{"formula": "silver indium sulfide (AgInS2)", "sg": "Pna2_1, orthorhombic", "case": "interstitial Zn atom", "xc": "the study of a defect (r2SCAN, against HSE06's band edges)", "mid-gap defect formation energy in the most favourable chemical-potential limit [eV]": 1.36, "interstitial formation energy at mid-gap (elemental reference) [eV]": 0.08}
{"formula": "BaSr4O5", "sg": "I4/m, tetragonal", "xc": "r²SCAN", "shear elastic modulus [GPa]": 53, "E-modulus [GPa]": 133}
{"formula": "(113) YZrRu2 surface", "sg": "P4/mmm, tetragonal", "xc": "r²SCAN", "surface energy [J/m2]": 2.14}
{"formula": "Cs8Cd7In8RuF48", "sg": "Cm", "xc": "r²SCAN", "remark": "the magnetic order is undecided", "largest atom-resolved magnetic moment [μB]": 2.73, "magnetic polarization J [T]": 0.04, "energy gain of the FM state over the most stable alternative spin configuration [meV per magnetic atom]": 0.0}
{"formula": "magnesium pyroarsenate (Mg2As2O7)", "sg": "C2, monoclinic", "xc": "r²SCAN", "total magnetic moment per atom [μB per atom]": 0.00}
{"formula": "Rb2Pb2Se3", "sg": "C2/c, monoclinic", "case": "Pb-site Na", "xc": "the study of a defect (r2SCAN+rVV10, against HSE06's band edges)", "mid-gap defect formation energy in the most favourable chemical-potential limit [eV]": -0.46}
{"formula": "(100) defect chalcopyrite cadmium thiogallate surface", "xc": "r2SCAN+rVV10", "surface energy [J/m2]": 0.73}
{"formula": "CaRh2O4", "sg": "Pnma, orthorhombic", "xc": "DD-r2SCANH with spin-orbit coupling", "lowest direct band-to-band transition energy minus band gap in DD-r2SCANH [eV]": 0.02}
{"formula": "modified spinel cobalt orthosilicate", "xc": "r²SCAN", "ΔHf [eV/atom]": -1.91, "experiment": "Co2SiO4 (Pnma): formation enthalpy = -353 kcal/mol (single crystal, 298 K)"}
{"formula": "Ti2NbMo2", "sg": "R-3m, rhombohedral", "xc": "r²SCAN", "theoretical density [g/cc]": 7.68, "formation energy ΔEcp relative to the most competing phases [meV per atom]": -1, "cohesive energy [eV/atom]": 5.50, "DOS at EF [per eV per atom]": 1.05}
{"formula": "Ga3O3N", "sg": "R-3m", "case": "neutral N vacancy", "xc": "r²SCAN", "remark": "unsure", "change in total cell magnetization due to one vacancy [μB]": 0.00}
{"formula": "(001) Ti3Tc2In surface", "sg": "P4/mmm, tetragonal", "xc": "RPBE", "OH adsorption energy (RPBE) [eV]": -1.55, "adsorption energy of atomic chlorine at the GGA-RPBE level [eV]": -2.15, "RPBE adsorption energy of Cl relative to that of OH [eV]": -0.598}
{"formula": "aluminum tantalate (AlTaO4)", "sg": "Cmmm, orthorhombic", "xc": "G0W0 with spin-orbit coupling", "calculated band-gap energy [eV]": 4.09}
{"formula": "CdGaAsS", "sg": "R3m, rhombohedral", "xc": "r2SCAN+rVV10", "m*_DOS,e [m_0]": 0.08, "hole density-of-states effective mass [m_0]": 1.01, "minimum energy separation to the next conduction band for states near the CBM [eV]": 1.05, "minimum directional electron effective mass [m_0]": 0.08, "effective electron mass mn* in the direction of largest mass [m_0]": 0.12, "energy separation between the CBM and the opposite-spin conduction band edge [eV]": 0.00}
{"formula": "Zr12Al12C4S", "sg": "R3m", "case": "no spin", "xc": "r²SCAN", "volume [Å^3/atom]": 16.9}
{"formula": "Mo3Se4", "sg": "R-3", "xc": "r2SCAN+rVV10", "shear elastic modulus [GPa]": 20, "E-modulus [GPa]": 53}
{"formula": "Ca2TaN3", "sg": "C2/c, monoclinic", "xc": "r²SCAN", "bulk modulus K [GPa]": 84}
{"formula": "Zn3TeSe2", "sg": "P3m1, trigonal", "xc": "r2SCAN+rVV10", "ΔHf [eV/atom]": -0.70}
{"formula": "Mg2Hg2Te3Se", "sg": "C2", "xc": "r2SCAN+rVV10", "total magnetic moment per atom [μB per atom]": 0.00}
{"formula": "CrCo", "sg": "P4/mmm", "case": "(101) surface", "xc": "the study of adsorption in BEEF-vdW (on RPBE's structures)", "BEEF-vdW uncertainty in the adsorption energy of COOH [eV]": 0.21, "BEEF-vdW error estimate for the adsorption energy of COOH relative to that of HCOO [eV]": 0.23, "BEEF-vdW uncertainty in the adsorption energy of HCOO [eV]": 0.29}
{"formula": "CuSbSe", "sg": "Pmn2_1, orthorhombic", "case": "neutral Cu vacancy, Cu-rich limit", "xc": "r²SCAN", "formation energy E_f [eV]": 0.42}
{"formula": "monticellite (calcium magnesium orthosilicate)", "sg": "Pnma, orthorhombic", "case": "neutral Si vacancy, Si-rich limit", "xc": "r²SCAN", "formation energy E_f [eV]": 13.05}
{"formula": "RbB3O5", "sg": "P212121", "case": "ion: Cu, by: interstitial, directions: 1", "xc": "a search for hops corrected in HSE06 (with a learned potential, which alone relaxed some or all structures)", "remark": "here with no correction for the supercell's size", "HSE06 diffusion barrier for interstitial copper along the most favourable path [eV]": 0.92}
{"formula": "Pb4TiO6", "sg": "Cc, monoclinic", "xc": "HSE06", "calculated band-gap energy [eV]": 3.31}